DFT results

formula  space group  functional  result
trigonal Br9 Cr2 Li1 Rb3  P-3m1, no. 164  r2SCAN+U+rVV10  electrons per atom (filled shells, Rb 4p) 6.0; band centre from the valence band top (filled shells, Rb 4p) -10.46 eV; electrons per atom (filled shells, Cr 3d) 4.6; band centre from the valence band top (filled shells, Cr 3d) -2.85 eV; electrons per atom (filled shells, Br 4p) 5.6; band centre from the valence band top (filled shells, Br 4p) -2.76 eV
monoclinic Ca1 In2 Sn1 Te4  P2/m, no. 10  r2SCAN+rVV10  electrons per atom (filled shells, In 5s) 1.5; band centre from the Fermi level (filled shells, In 5s) -4.42 eV; electrons per atom (filled shells, In 5p) 1.5; electrons per atom (filled shells, Sn 5s) 1.8; band centre from the Fermi level (filled shells, Sn 5s) -6.30 eV; electrons per atom (filled shells, Sn 5p) 2.0
RbLiHfSe3  Cmcm  r2SCAN+rVV10  electrons per atom (filled shells, Rb 4p) 6.0; band centre from the valence band top (filled shells, Rb 4p) -10.62 eV; electrons per atom (filled shells, Hf 5d) 2.6; electrons per atom (filled shells, Se 4p) 4.9; band centre from the valence band top (filled shells, Se 4p) -2.10 eV
Hf6Cu7Zn16  Fm-3m  DFT-r2SCAN  electrons per atom (filled shells, Hf 5d) 3.6; band centre from the Fermi level (filled shells, Hf 5d) -1.97 eV; electrons per atom (filled shells, Cu 3d) 9.8; band centre from the Fermi level (filled shells, Cu 3d) -3.43 eV; electrons per atom (filled shells, Zn 3d) 9.9; band centre from the Fermi level (filled shells, Zn 3d) -7.54 eV